Computed values

Calculations on HfCp2Me2 adsorbed on α-cristobalite SiO2(101) with 4.9 single silanols per nm² (coverage 0.61 per nm², intact) with rev-vdW-DF2//r²SCAN+rVV10 (remark: the same calculation in r2SCAN+rVV10 missed its lab check) yield a binding energy to the surface (negative if bound) of -0.73 eV.
With HSE06-D3(BJ)//r²SCAN+rVV10, we obtain for the reaction AsH3(g) + H* → AsH2* + H2(g) (exchange with a surface group; the two bonds swap partners) at a surface Si atom that is rebonded to a step on H-covered Si(001)-2×1 with rebonded SB steps (4.73 nm² cell) (remark: not checked against measurements; a lower path may exist) an Ea from the adsorbed state of 2.17 eV, an ETS − E(separated reactants) of 1.80 eV, an energy barrier of the reverse surface reaction, from adsorbed products of 2.37 eV and an overall energy barrier including desorption (largest rise from any state to a later one) of 2.17 eV.
With DD-RSH-CAM, we obtain for La on Si's site in beta-Si3N4 (P63/m) (remark: this charge state isn't settled) a minimum La–N interatomic distance in charge state +2 of 2.32 Å, an off-centre displacement of the La atom at charge +2 of 2.32 Å, a minimum La–N interatomic distance in charge state +1 of 2.30 Å, an off-centre displacement of the La atom at charge +1 of 2.20 Å, a minimum La–N interatomic distance in charge state 0 of 2.29 Å and an off-centre displacement of the La atom at charge 0 of 2.21 Å.
With ωB97M-V/SMD//B3LYP-D4, we obtain for the first intermediate in the aqueous cleavage of the Ge-Si bond of Ge(SiH3)(OH)2-SiH3 (a cluster model of SiGe) by HF2⁻ (3 further explicit waters, etchant at 1 mol/L, associative path; at this point: adduct) a Ge(central)–Si(leaving) Wiberg index of 0.94, an intrinsic atomic orbital partial charge on the central germanium atom of 0.86 e, an IAO-derived partial atomic charge on the Si being displaced of 0.43 e and a Ge–F Wiberg index for the newly created bond of 0.23.
With harmonic transition-state theory on optB88-vdW//rev-vdW-DF2, we obtain for the reaction RuO4* → RuO3* + O* on Ru(0001) precovered with 5.9 O per nm² (1.02 nm² cell) (remark: the same calculation in rev-vdW-DF2 missed its lab check on clean surfaces' barriers; a bond is so stretched that an adsorbate may be little more than its pieces; an adsorbed state may be short-lived; a ligand has nearly left the adsorbed molecule; no saddle was found on the path; may be too fast, as any rise to the separated fragments isn't counted) a log10 k_fwd (s⁻¹) at 200 °C of 13.0, a log10 k_fwd (s⁻¹) at 300 °C of 13.1 and a log10 k_fwd (s⁻¹) at 400 °C of 13.1.
With ωB97M-V//ωB97X-D3(BJ), we obtain for the process e⁻ + CF₂BrCF₂Br → CF₂BrCFBr⁻ + F (DEA, gas phase, product anion as loosely associated fragments) (parent molecule: 1,2-dibromotetrafluoroethane) (remark: not checked against measurements) a 0 K thermochemical limit for the reaction of 1.99 eV.
Calculations on the gas-phase electron–HC₃N collision process yielding the CHCC⁺ fragment ion, a neutral N atom and 2 free electrons (parent molecule: cyanoacetylene) with PBE0-D3(BJ)//ωB97X-D3(BJ) yield a 0 K thermochemical limit for the reaction of 17.71 eV.
Calculations on the reaction Si-O + H2O → Si-OH + H-O of one molecule with one Si-O bond in PSG with a cation fraction P/(P + Si) of 1/9 (model Si₃₂P₄O₇₄) (at one 1.62 Å bond picked as typical, with the attacked Si bonded to 4 O, and the leaving O to 2 Si at an angle of 148° to the bond, in the product) with r²SCAN+rVV10 (remark: the glass is a bond-switching model) yield a partial charge of the attacked silicon from Bader analysis of 3.26 e, a Bader charge of the leaving oxygen of -1.46 e, a Bader charge on the O atom of the molecule of -1.49 e and an AIM charge on the hydrogen atom being transferred of 0.66 e.